Computed values

We ran DFT (r2SCAN) on a neutral W-site vacancy (site 1 of 3) in MoS3Te5W3 (P1, triclinic) (pure-element reservoirs, 24-atom supercell) (remark: doubtful: it includes the strain energy of another functional's geometry) and found that its formation energy is 2.90 eV.
We ran r2SCAN+SOC on a neutral Au vacancy (12-fold site) in Au5AgGa (P4/mmm) (28-atom cell, from the pure elements) (remark: doubtful: it includes the strain energy of another functional's geometry) and found that its formation energy is 0.69 eV.
We ran optB86b-vdW on a neutral Mg self-interstitial in Cr5MgS8 (I-4m2, tetragonal) (pure-element reservoirs, 28-atom supercell) (remark: doubtful: it includes the strain energy of another functional's geometry) and found that its formation energy is -0.98 eV.
When a neutral Mg antisite on the Li site in FrLiMgTe2 (I-4m2, tetragonal) (pure-element reservoirs, 25-atom supercell) is calculated with DFT (LDA) (remark: doubtful: it includes the strain energy of another functional's geometry), the formation energy is 1.67 eV.